Simulation summary

Crystal  Space group  System  Theory  Remark  Result
PdIn2  I4/mcm  (100) surface, 9.8 Å film  BLYP  -  density of states within about 0.2 eV of the Fermi level 0.403 states/eV per atom
U2Co3Si (uranium cobalt silicide)  P6_3/mmc, #194  -  r²SCAN  doubtful  volume 14.0 Å³ per atom